Simulation summary

Task: estimate the r2SCAN+rVV10 result for the reaction O-H* + O-SiH3* → (O)2SiH2* + H2 (later ligand exchange; following O-H* + SiH3(NiPr2) → O-SiH3* + HNiPr2; the grafted Si is bonded to one O of the surface) on a-SiO2 with 4.1 OH/nm² (slab model with a 1.45 nm² lateral cell) (remark: one patch of a glass that a learned potential made).
Answer: lower bound on the TS imaginary frequency 997 cm^-1

Task: estimate the r2SCAN+rVV10 result for the etch step (*Si)(*SiH)2SiF + HF(g) + HF(g) → (*Si)(*SiH)SiF2 + *SiH2 + HF(g) (HF breaking the Si-Si chain bond, with a second HF as the proton's relay) on H/Si(110) at a coverage of one H on every top-layer Si atom (simulation box with 1.25 nm² in-plane area).
Answer: TS imaginary frequency (lower bound) 1220 cm^-1